Computed values

Within HSE, tetragonal AuAlTe2 [No. 122] is found to have a computed band gap of 1.14 eV.
The (110) surface of Nb5Ru3 [P4/mmm] (11.2 Å film) was studied in HSE, where its work function equals 4.30 eV.
The (11-20) surface plane of rhombohedral Ti2GaC [No. 166] (7.6-Å-thick slab) was studied in HSE, where its work function equals 3.14 eV.
Within vdW-DF3-opt2, tetragonal Ag2GaAlO4 [No. 82] is found to have a volume of 13.2 Å³ per atom.
A neutral Mg interstitial (Mg_i) in monoclinic Mg3Cd3S4Te2 [No. 8] (36 atoms per supercell) was studied in DD-r²SCANH (remark: doubtful: a label or description may not fit the structure that was computed), where its computed widest gap near the Fermi level equals 0.836 eV and its computed gap between filled and empty levels equals 0.720 eV.
A substitutional Se impurity at the S site (Se_S) in cubic TiCu3S4 [No. 215] (site fraction 1/16) was studied in GGA-PBEsol, where its density of states within about 0.4 eV of the Fermi level equals 0.691 states/eV per atom.
Within GGA-PBEsol, Pb substituting for Ag (next to 5 Ag and 7 Au) in Au7Ag5 [C2/m] (1 in 15) is found to have a substitution energy of 0.57 eV.
Within r²SCAN, Ge substituting for In in ZrPtPdIn [F-43m] (1 in 8) is found to have a density of states within about 0.4 eV of the Fermi level of 0.514 states/eV per atom.
A 2D slab of rhombohedral CaMgSbI [No. 166] (layer count 2) was studied in r²SCAN+D3(BJ), where its electron affinity equals 3.57 eV.
Within r²SCAN, a substitutional Mg impurity at the vanadium site (Mg_V) in shcherbinaite (V2O5) (doped with 12.5% magnesium) (remark: doubtful: the cell's symmetry or starting geometry may have kept it from a lower structure) is found to have a lattice constant a of 3.545 Å, a lattice constant b of 11.65 Å, a lattice constant c of 4.420 Å, a mean distance from the doped site to its 5 nearest neighbours of 1.993 Å and a change in volume per atom of 2.304 %.
Within r²SCAN+D3(BJ), a neutral vacant N site (Va_N) in rhombohedral KCdN3O6 [No. 146] (33-atom cell, chemical potentials of the pure elements) is found to have a defect formation energy of 1.39 eV.
A substitutional Si impurity at the S site (Si_S) (site 2 of 3) in orthorhombic GeS2 [No. 43] (site fraction 1/24) was studied in HSE, where its computed widest gap near the Fermi level equals 2.695 eV and its computed gap between filled and empty levels equals 2.695 eV. In experiments on undoped GeS2 (amorphous, glass), the optical gap is 3.2 eV (approximate).
The (1 0 1) surface plane of tetragonal PdAuIn4 [No. 123] (7.4-Å-thick slab) was studied in GGA-PBEsol, where its surface energy equals 0.76 J/m².
The (0 0 1) surface plane of cubic CdO [No. 225] (11.8-Å-thick slab) was studied in GGA-PBEsol, where its share of 589 nm light that the free film absorbs equals 6.400 % and its share of 193 nm light that the free film absorbs equals 15.67 %.
The (1 1 0) surface plane of tetragonal Y4HfN5 [No. 87] (10.7-Å-thick slab) was studied in r²SCAN, where its mean distance to the nearest neighbour equals 2.270 Å, its distance between the film's outermost nuclei equals 9.459 Å and its shortest distance between two atoms equals 2.105 Å.
The (1 0 0) surface plane of tetragonal AcZnPO [No. 129] (18.3-Å-thick slab) was studied in HSE, where its computed smallest direct gap equals 1.642 eV.
The (0 0 1) surface plane of orthorhombic FePd5Cu6 [No. 71] (11.5-Å-thick slab) was studied in r²SCAN, where its density of states within about 0.2 eV of the Fermi level equals 0.524 states/eV per atom, its spin polarisation near the Fermi level equals -41.00 % and its largest spin moment on one atom equals 3.394 μB.
Within GGA-PBEsol, rhombohedral Ta2W2Mo [No. 166] is found to have a bulk modulus of 268 GPa.
Within r²SCAN+rVV10, a neutral As-on-Bi antisite defect (As_Bi) in orthorhombic SrBiAs [No. 63] (30-atom cell, chemical potentials of the pure elements) (remark: doubtful: the cells may differ in a second way, such as a distortion that only some of them made, so their differences needn't come from the stated change) is found to have a defect formation energy of -0.03 eV.
rhombohedral Sc2InGaN4 [No. 160] was studied in r²SCAN, where its lattice constant a equals 3.174 Å and its lattice constant c equals 30.79 Å.
The (1 0 0) surface plane of orthorhombic PdAg2 [No. 62] (11.5-Å-thick slab) was studied in MACE-MPA-0 (machine-learned potential), where its surface energy equals 1.02 J/m².
Within DFT-LDA, the (10-10) surface plane of hexagonal Sc3Rh2In3 [No. 189] (6.4-Å-thick slab) (remark: doubtful: it includes the strain energy of another functional's geometry) is found to have a surface energy of 1.86 J/m².
YTaN2O [Pmc21] was studied in r²SCAN, where its volume equals 13.0 Å³ per atom.
Within PET-MAD-S 1.6 (machine-learned potential), monoclinic Zr4MoW3Si4 [No. 12] (remark: doubtful: the cell and its end members may not have kept one structure) is found to have an energy of mixing from ZrMoSi and ZrWSi in the I4/mmm structure of 2.005 meV/atom.